Simulation summary

DFT (r2SCAN) gives rhombohedral KNbMo2Si6N12 (R32, #155) a lattice contribution to the thermal conductivity along a at 300 K (Boltzmann transport, r2SCAN functional) of 92.34 W/(m K), a κ_lat,b (300 K, BTE, r2SCAN) of 92.34 W/(m K), a κ_ph ∥ c (300 K, BTE, r2SCAN) of 1.94 W/(m K), a phonon mean-free-path at a normalised accumulated thermal conductivity of 0.5 at 300 K (Peierls–Boltzmann equation, r²SCAN) of 77.3 nm, a κ_L (avg., isotopically pure, 300 K, r2SCAN-BTE) of 69.45 W/(m K) and a 4-phonon to total scattering rate ratio for heat-carrying modes (phonon BTE, r2SCAN, 300 K) of 5.7 %. DFT (r2SCAN) predicts that monoclinic Ba3Ru2O10 (Cm, #8) (remark: without scattering by spins) has a lattice contribution to the thermal conductivity along a at 300 K (Boltzmann transport, r2SCAN functional) of 0.66 W/(m K), a κ_lat,b (300 K, BTE, r2SCAN) of 0.58 W/(m K), a κ_ph ∥ c (300 K, BTE, r2SCAN) of 0.62 W/(m K), a κ_L (avg., isotopically pure, 300 K, r2SCAN-BTE) of 0.62 W/(m K) and a r2SCAN Boltzmann-transport lattice thermal conductivity κ_l along the best-conducting direction at 300 K of 0.66 W/(m K). DFT (r2SCAN) gives monoclinic HgZn2Sb3 (P2_1/c, #14) a lattice contribution to the thermal conductivity along a at 300 K (Boltzmann transport, r2SCAN functional) of 0.51 W/(m K), a κ_lat,b (300 K, BTE, r2SCAN) of 0.53 W/(m K), a phonon mean-free-path at a normalised accumulated thermal conductivity of 0.5 at 300 K (Peierls–Boltzmann equation, r²SCAN) of 20.4 nm, a κ_L (avg., isotopically pure, 300 K, r2SCAN-BTE) of 0.53 W/(m K), a 4-phonon to total scattering rate ratio for heat-carrying modes (phonon BTE, r2SCAN, 300 K) of 28.4 % and a r2SCAN Boltzmann-transport lattice thermal conductivity κ_l along the best-conducting direction at 300 K of 0.57 W/(m K). r²SCAN+rVV10 gives monoclinic ZnSnSbP (Cc, #9) a lattice contribution to the thermal conductivity along a at 300 K (Boltzmann transport, r2SCAN functional) of 13.44 W/(m K), a κ_lat,b (300 K, BTE, r2SCAN) of 13.20 W/(m K), a κ_ph ∥ c (300 K, BTE, r2SCAN) of 13.46 W/(m K), a phonon mean-free-path at a normalised accumulated thermal conductivity of 0.5 at 300 K (Peierls–Boltzmann equation, r²SCAN) of 182.6 nm, a κ_L (avg., isotopically pure, 300 K, r2SCAN-BTE) of 14.11 W/(m K) and a 4-phonon to total scattering rate ratio for heat-carrying modes (phonon BTE, r2SCAN, 300 K) of 13.0 %. r²SCAN+rVV10 gives Cs4ZnBeSn2Te8 (P42/nnm) a lattice contribution to the thermal conductivity along a at 300 K (Boltzmann transport, r2SCAN functional) of 0.70 W/(m K), a κ_lat,b (300 K, BTE, r2SCAN) of 0.70 W/(m K), a κ_ph ∥ c (300 K, BTE, r2SCAN) of 1.61 W/(m K), a phonon mean-free-path at a normalised accumulated thermal conductivity of 0.5 at 300 K (Peierls–Boltzmann equation, r²SCAN) of 17.3 nm, a κ_L (avg., isotopically pure, 300 K, r2SCAN-BTE) of 1.02 W/(m K) and a 4-phonon to total scattering rate ratio for heat-carrying modes (phonon BTE, r2SCAN, 300 K) of 10.4 %. DFT (r2SCAN) predicts that orthorhombic ordered BeSe0.5S0.5 (Pna2_1, #33) has a lattice contribution to the thermal conductivity along a at 300 K (Boltzmann transport, r2SCAN functional) of 41.49 W/(m K), a κ_lat,b (300 K, BTE, r2SCAN) of 40.92 W/(m K), a κ_ph ∥ c (300 K, BTE, r2SCAN) of 47.56 W/(m K), a phonon mean-free-path at a normalised accumulated thermal conductivity of 0.5 at 300 K (Peierls–Boltzmann equation, r²SCAN) of 335.0 nm, a κ_L (avg., isotopically pure, 300 K, r2SCAN-BTE) of 49.72 W/(m K) and a 4-phonon to total scattering rate ratio for heat-carrying modes (phonon BTE, r2SCAN, 300 K) of 3.0 %. DFT (r2SCAN) gives trigonal Rb2ZnAlAs2Br (P3m1, #156) a lattice contribution to the thermal conductivity along a at 300 K (Boltzmann transport, r2SCAN functional) of 2.18 W/(m K), a κ_lat,b (300 K, BTE, r2SCAN) of 2.18 W/(m K), a κ_ph ∥ c (300 K, BTE, r2SCAN) of 0.98 W/(m K), a phonon mean-free-path at a normalised accumulated thermal conductivity of 0.5 at 300 K (Peierls–Boltzmann equation, r²SCAN) of 8.7 nm, a κ_L (avg., isotopically pure, 300 K, r2SCAN-BTE) of 1.80 W/(m K) and a four-phonon contribution to the total scattering rate of heat-carrying phonons at 300 K (r2SCAN) of 14 %. DFT (r2SCAN) gives Cs4Hg3ZnIn2Al2Te12 (C2) a lattice contribution to the thermal conductivity along a at 300 K (Boltzmann transport, r2SCAN functional) of 0.29 W/(m K), a κ_lat,b (300 K, BTE, r2SCAN) of 0.26 W/(m K), a κ_ph ∥ c (300 K, BTE, r2SCAN) of 0.15 W/(m K), a phonon mean-free-path at a normalised accumulated thermal conductivity of 0.5 at 300 K (Peierls–Boltzmann equation, r²SCAN) of 23.9 nm, a κ_L (avg., isotopically pure, 300 K, r2SCAN-BTE) of 0.23 W/(m K) and a 4-phonon to total scattering rate ratio for heat-carrying modes (phonon BTE, r2SCAN, 300 K) of 23.1 %. DFT (r2SCAN) gives Zn3BeSe4 (P-43m) a lattice contribution to the thermal conductivity along a at 300 K (Boltzmann transport, r2SCAN functional) of 15.97 W/(m K), a κ_lat,b (300 K, BTE, r2SCAN) of 15.97 W/(m K), a κ_ph ∥ c (300 K, BTE, r2SCAN) of 15.97 W/(m K), a phonon mean-free-path at a normalised accumulated thermal conductivity of 0.5 at 300 K (Peierls–Boltzmann equation, r²SCAN) of 125.0 nm, a κ_L (avg., isotopically pure, 300 K, r2SCAN-BTE) of 17.24 W/(m K) and a 4-phonon to total scattering rate ratio for heat-carrying modes (phonon BTE, r2SCAN, 300 K) of 13.2 %. DFT (r2SCAN) gives Ba2Zr7O16 (R-3) a lattice contribution to the thermal conductivity along a at 300 K (Boltzmann transport, r2SCAN functional) of 4.46 W/(m K), a κ_lat,b (300 K, BTE, r2SCAN) of 4.46 W/(m K), a κ_ph ∥ c (300 K, BTE, r2SCAN) of 5.93 W/(m K), a phonon mean-free-path at a normalised accumulated thermal conductivity of 0.5 at 300 K (Peierls–Boltzmann equation, r²SCAN) of 35.8 nm, a κ_L (avg., isotopically pure, 300 K, r2SCAN-BTE) of 4.97 W/(m K) and a 4-phonon to total scattering rate ratio for heat-carrying modes (phonon BTE, r2SCAN, 300 K) of 4.0 %. DFT (r2SCAN) gives ZnGaON (Pmc21) a lattice contribution to the thermal conductivity along a at 300 K (Boltzmann transport, r2SCAN functional) of 43.23 W/(m K), a κ_lat,b (300 K, BTE, r2SCAN) of 32.28 W/(m K), a κ_ph ∥ c (300 K, BTE, r2SCAN) of 39.21 W/(m K), a phonon mean-free-path at a normalised accumulated thermal conductivity of 0.5 at 300 K (Peierls–Boltzmann equation, r²SCAN) of 218.8 nm, a κ_L (avg., isotopically pure, 300 K, r2SCAN-BTE) of 39.95 W/(m K) and a 4-phonon to total scattering rate ratio for heat-carrying modes (phonon BTE, r2SCAN, 300 K) of 6.9 %. r²SCAN+rVV10 gives monoclinic ordered CdSb0.5As0.5 (P2_1/c, #14) a lattice contribution to the thermal conductivity along a at 300 K (Boltzmann transport, r2SCAN functional) of 0.45 W/(m K), a κ_lat,b (300 K, BTE, r2SCAN) of 0.65 W/(m K), a κ_ph ∥ c (300 K, BTE, r2SCAN) of 0.62 W/(m K), a phonon mean-free-path at a normalised accumulated thermal conductivity of 0.5 at 300 K (Peierls–Boltzmann equation, r²SCAN) of 13.3 nm, a κ_L (avg., isotopically pure, 300 K, r2SCAN-BTE) of 0.57 W/(m K) and a 4-phonon to total scattering rate ratio for heat-carrying modes (phonon BTE, r2SCAN, 300 K) of 29.0 %. DFT (r2SCAN) gives monoclinic CuBeGaSe3 (Cm, #8) a lattice contribution to the thermal conductivity along a at 300 K (Boltzmann transport, r2SCAN functional) of 10.25 W/(m K), a κ_lat,b (300 K, BTE, r2SCAN) of 12.21 W/(m K), a κ_ph ∥ c (300 K, BTE, r2SCAN) of 9.32 W/(m K), a phonon mean-free-path at a normalised accumulated thermal conductivity of 0.5 at 300 K (Peierls–Boltzmann equation, r²SCAN) of 156.9 nm, a κ_L (avg., isotopically pure, 300 K, r2SCAN-BTE) of 10.88 W/(m K) and a 4-phonon to total scattering rate ratio for heat-carrying modes (phonon BTE, r2SCAN, 300 K) of 11.4 %. DFT (r2SCAN) predicts that triclinic NaSrLaZn3O6 (P1, #1) has a lattice contribution to the thermal conductivity along a at 300 K (Boltzmann transport, r2SCAN functional) of 1.58 W/(m K), a κ_lat,b (300 K, BTE, r2SCAN) of 1.70 W/(m K), a κ_ph ∥ c (300 K, BTE, r2SCAN) of 2.02 W/(m K), a phonon mean-free-path at a normalised accumulated thermal conductivity of 0.5 at 300 K (Peierls–Boltzmann equation, r²SCAN) of 13.0 nm, a κ_L (avg., isotopically pure, 300 K, r2SCAN-BTE) of 1.77 W/(m K) and a 4-phonon to total scattering rate ratio for heat-carrying modes (phonon BTE, r2SCAN, 300 K) of 22.0 %. DFT (r2SCAN) gives tetragonal CaMnGe (P4/nmm, #129) (remark: without scattering by electrons or spins) a lattice contribution to the thermal conductivity along a at 300 K (Boltzmann transport, r2SCAN functional) of 7.46 W/(m K), a κ_lat,b (300 K, BTE, r2SCAN) of 7.46 W/(m K), a κ_ph ∥ c (300 K, BTE, r2SCAN) of 4.46 W/(m K), a κ_L (avg., isotopically pure, 300 K, r2SCAN-BTE) of 6.84 W/(m K) and a r2SCAN Boltzmann-transport lattice thermal conductivity κ_l along the best-conducting direction at 300 K of 7.46 W/(m K). DFT (r2SCAN) gives MgCo2O4 (P4122) (remark: without scattering by spins) a lattice contribution to the thermal conductivity along a at 300 K (Boltzmann transport, r2SCAN functional) of 30.49 W/(m K), a κ_lat,b (300 K, BTE, r2SCAN) of 30.49 W/(m K), a κ_ph ∥ c (300 K, BTE, r2SCAN) of 32.13 W/(m K), a κ_L (avg., isotopically pure, 300 K, r2SCAN-BTE) of 31.23 W/(m K) and a r2SCAN Boltzmann-transport lattice thermal conductivity κ_l along the best-conducting direction at 300 K of 32.13 W/(m K).